Simulation summary

orthorhombic CsYBeSe3 in Cmcm | r2SCAN + spin-orbit coupling | spin splitting of the valence band: 0.00 meV | spin-splitting coefficient αVB: 0.00 eV Å | spin splitting ΔCB: 0.00 meV | spin-splitting coefficient α for conduction electrons: 0.00 eV Å
triclinic Ba2Al3O6F in P-1 | r2SCAN + spin-orbit coupling | spin splitting of the valence band: 0.00 meV | spin-splitting coefficient αVB: 0.00 eV Å | spin splitting ΔCB: 0.00 meV | spin-splitting coefficient α for conduction electrons: 0.00 eV Å
ABW-type RbAlSiO4 | r2SCAN + spin-orbit coupling | spin splitting of the valence band: 0.00 meV | spin splitting ΔCB: 0.00 meV
pyrochlore Y2Zr2O7 | r2SCAN + spin-orbit coupling | spin splitting of the valence band: 0.00 meV | spin-splitting coefficient αVB: 0.00 eV Å | spin splitting ΔCB: 0.00 meV | spin-splitting coefficient α for conduction electrons: 0.00 eV Å
orthorhombic Ca3AlAs3 in Cmce | r2SCAN + spin-orbit coupling | spin splitting of the valence band: 0.00 meV | spin-splitting coefficient αVB: 0.00 eV Å | spin splitting ΔCB: 0.00 meV | spin-splitting coefficient α for conduction electrons: 0.00 eV Å
tetragonal Pb2ZrTiO6 in I4mm | r2SCAN + spin-orbit coupling | spin splitting of the valence band: 13 meV | spin-splitting coefficient αVB: 0.38 eV Å | spin splitting ΔCB: 24 meV | spin-splitting coefficient α for conduction electrons: 0.46 eV Å
La2AuAs2O in C2/m | r2SCAN + spin-orbit coupling | spin splitting of the valence band: 0.00 meV | spin-splitting coefficient αVB: 0.00 eV Å | spin splitting ΔCB: 0.00 meV | spin-splitting coefficient α for conduction electrons: 0.00 eV Å
monoclinic GeO2 in C2/m | r2SCAN + spin-orbit coupling | spin splitting of the valence band: 0.00 meV | spin-splitting coefficient αVB: 0.00 eV Å | spin splitting ΔCB: 0.00 meV | spin-splitting coefficient α for conduction electrons: 0.00 eV Å
orthorhombic GaAlN2 in Pmc21 | r2SCAN + spin-orbit coupling | spin splitting of the valence band: 7 meV | spin-splitting coefficient αVB: 0.21 eV Å | spin splitting ΔCB: 0.00 meV
K8OBr3Cl3 in R-3m | r2SCAN + spin-orbit coupling | spin splitting of the valence band: 0.00 meV | spin-splitting coefficient αVB: 0.00 eV Å | spin splitting ΔCB: 0.00 meV | spin-splitting coefficient α for conduction electrons: 0.00 eV Å
tetragonal K2Pa2O5F2 in I4/mmm | r2SCAN + spin-orbit coupling | spin splitting of the valence band: 0.00 meV | spin-splitting coefficient αVB: 0.00 eV Å | spin splitting ΔCB: 0.00 meV | spin-splitting coefficient α for conduction electrons: 0.00 eV Å
trigonal NaCaAlCl6 in P312 | r2SCAN + spin-orbit coupling | spin splitting of the valence band: 5 meV | spin splitting ΔCB: 0.00 meV
monoclinic InF4 in C2/m | r2SCAN + spin-orbit coupling | spin splitting of the valence band: 0.00 meV | spin-splitting coefficient αVB: 0.00 eV Å | spin splitting ΔCB: 0.00 meV | spin-splitting coefficient α for conduction electrons: 0.00 eV Å
orthorhombic FrAg2Br3 in Cmcm | r2SCAN + spin-orbit coupling | spin splitting of the valence band: 0.00 meV | spin-splitting coefficient αVB: 0.00 eV Å | spin splitting ΔCB: 0.00 meV | spin-splitting coefficient α for conduction electrons: 0.00 eV Å
La6O8Se in R-3 | r2SCAN + spin-orbit coupling | spin splitting of the valence band: 0.00 meV | spin-splitting coefficient αVB: 0.00 eV Å | spin splitting ΔCB: 0.00 meV | spin-splitting coefficient α for conduction electrons: 0.00 eV Å
spinel ZnCo2S4 | r2SCAN + spin-orbit coupling | spin splitting of the valence band: 0.00 meV | spin-splitting coefficient αVB: 0.00 eV Å | spin splitting ΔCB: 0.00 meV | spin-splitting coefficient α for conduction electrons: 0.00 eV Å
C11H9NO2 in P-1 | r2SCAN + spin-orbit coupling | spin splitting of the valence band: 0.00 meV | spin-splitting coefficient αVB: 0.00 eV Å | spin splitting ΔCB: 0.00 meV | spin-splitting coefficient α for conduction electrons: 0.00 eV Å
C12H18Cl4N2OZn in P-1 | r2SCAN + spin-orbit coupling | spin splitting of the valence band: 0.00 meV | spin-splitting coefficient αVB: 0.00 eV Å | spin splitting ΔCB: 0.00 meV | spin-splitting coefficient α for conduction electrons: 0.00 eV Å
orthorhombic Al2GeO4 in Ama2 | r2SCAN + spin-orbit coupling | spin splitting of the valence band: 0.00 meV | spin splitting ΔCB: 0.00 meV
rhombohedral CsPb2NpO6 in R3 | r2SCAN + spin-orbit coupling | spin splitting of the valence band: 180 meV | spin splitting ΔCB: 45 meV
monoclinic Cs3Sb2(NO3)3F6 in C2/c | r2SCAN + spin-orbit coupling | spin splitting of the valence band: 0.00 meV | spin-splitting coefficient αVB: 0.00 eV Å | spin splitting ΔCB: 0.00 meV | spin-splitting coefficient α for conduction electrons: 0.00 eV Å
triclinic Cs2Mg(H2P2O7)2·2H2O in P-1 | r2SCAN + spin-orbit coupling | spin splitting of the valence band: 0.00 meV | spin-splitting coefficient αVB: 0.00 eV Å | spin splitting ΔCB: 0.00 meV | spin-splitting coefficient α for conduction electrons: 0.00 eV Å
Zn2SiO4-III in Pnma | r2SCAN + spin-orbit coupling | spin splitting of the valence band: 0.00 meV | spin-splitting coefficient αVB: 0.00 eV Å | spin splitting ΔCB: 0.00 meV | spin-splitting coefficient α for conduction electrons: 0.00 eV Å
Rb3SiS3 in C2/m | r2SCAN + spin-orbit coupling | spin splitting of the valence band: 0.00 meV | spin-splitting coefficient αVB: 0.00 eV Å | spin splitting ΔCB: 0.00 meV | spin-splitting coefficient α for conduction electrons: 0.00 eV Å